DFT results

| Compound | Case | Method | Remark | r(Si-O), bond formed, in the product geometry [angstrom] | r(C-O), bond formed, in the product geometry [angstrom] |
|---|---|---|---|---|---|
| alpha-cristobalite SiO2 (101) surface, single silanol coverage 4.9 /nm² | reaction O-SiHMe2* + O3 → O-SiHMe(OOOMe)* (oxidant's insertion; following O-H* + SiH2Me2 → O-SiHMe2* + H2; the grafted Si is bonded to one O of the surface), surface supercell of 1.63 nm² | r²SCAN+rVV10 | other bonds change too | 1.68 | 1.43 |